DFT results

## ScPb$_2$TaO$_6$ (Amm2, orthorhombic)
MACE-MPA-0 (machine-learned potential) results
volume: 14.3 Å³/atom

## AgGaO$_2$ (P3m1, trigonal)
DFT-LDA results
remark: doubtful
density of states within about 0.2 eV of the Fermi level: 0.161 states/eV per atom

## wurtzite AlSb (P63mc), +3% shear strain between [11-20] and [0001]
DFT (PBE) results
energy relative to the unstrained cell: 1.943 meV/atom
shear stress: 0.685 GPa

## VMo2N3 (P63/mmc)
revPBE results
remark: doubtful: it includes the strain energy of another functional's geometry
energy relative to the P-6m2 order: -12.91 meV/atom

## Sn2OF2 (C2/m), +1.6% biaxial strain in the (100) plane
rev-vdW-DF2 results
energy relative to the unstrained cell: 0.675 meV/atom
mean in-plane stress, positive in tension: 0.633 GPa

## IrPd2NiGe2 (P-4m2), -1.2% uniaxial strain along [100]
MACE-MPA-0 (machine-learned potential) results
volume: 14.9 Å³/atom

## CdZnCl$_4$, 2D sheet, in-plane strain: +2%, biaxial
DFT (PBE) results
ionization energy: 7.94 eV

## K$_2$SnF$_6$ (P-3m1, trigonal)
DFT (PBE) results
theoretical band gap: 5.12 eV

## MnCo$_3$Ge$_2$ (Pnma, orthorhombic)
DFT (PBE) results
largest spin moment on one atom: 3.150 μB

## SrBaRu2O6 (I-42m)
DFT (PBE) results
density of states within about 0.2 eV of the Fermi level: 0.435 states/eV per atom
spin polarisation near the Fermi level: -27.69 %
largest spin moment on one atom: 1.012 μB

## huntite-type YSc$_3$B$_4$O$_{12}$
MACE-MPA-0+D3(BJ) (machine-learned potential) results
remark: without LO-TO splitting
top optical phonon: 1237 cm-1

## In$_2$AsSb (P-4m2, tetragonal)
DFT (PBEsol) results
lowest optical phonon at the zone centre (negative if imaginary): 41.42 cm⁻¹